RhCo2Sc6 [Immm, orthorhombic]; r2SCAN meta-GGA; magnetization M: 0.00 μB per atom
MnEuSrO4 [I4mm, tetragonal]; r²SCAN+U; magnetization M: 0.43 μB per atom
Ag2PdAuI6 [P-1]; r²SCAN+rVV10; magnetization M: 0.00 μB per atom
MgSr4Ba3 [P4/mmm, tetragonal]; r2SCAN meta-GGA; magnetization M: 0.02 μB per atom
Cr2MnBaO8 [P-3m1, trigonal]; r²SCAN+U; magnetization M: 0.42 μB per atom
Sn2Co2Sc2C [C2/m, monoclinic]; r2SCAN meta-GGA; magnetization M: 0.00 μB per atom
NaAg2US4 [I-4m2]; r2SCAN meta-GGA; magnetization M: 0.00 μB per atom
SnPuNa2Te4 [P2/m, monoclinic]; r²SCAN+rVV10; magnetization M: 0.01 μB per atom
Cr4V3Nb [P4/mmm, tetragonal]; r2SCAN meta-GGA; magnetization M: 0.36 μB per atom
Ce2SBr2 [R-3m, rhombohedral]; r²SCAN+rVV10; magnetization M: 0.00 μB per atom
CoNiGa3 [P2/m]; r2SCAN meta-GGA; magnetization M: 0.04 μB per atom
MnCuLa2Sr2O8 [Pmmm, orthorhombic]; r²SCAN+U; magnetization M: 0.00 μB per atom
Sn2NpNaCl8 [P-1, triclinic]; r²SCAN+rVV10; magnetization M: 0.33 μB per atom
CoZr3C [Cmcm, orthorhombic]; r2SCAN meta-GGA; magnetization M: 0.00 μB per atom
Zn4Pt5Co [P4/mmm, tetragonal]; r2SCAN meta-GGA; magnetization M: 0.25 μB per atom
Ta5VSn2 [P-4m2]; r2SCAN meta-GGA; magnetization M: 0.00 μB per atom